DFT results

GFN1-xTB (tight binding) predicts that Nb5 Se4 in I4/m, no. 87 has an electronic density of states near the Fermi level (within about 0.4 eV) of 1.438 states/eV per atom.